When Cl occupying the oxygen site in underdense a-InGaZnO4 (ρ = 4.75 g cm⁻³) (EF = E_CBM, μ referenced to ½Cl2 and ½O2) is calculated with HSE06 (relaxed in HSE06) (remark: a learned potential made the glass; not checked against measurements), the formation energy standard deviation among defect sites, charge +1 is 0.44 eV.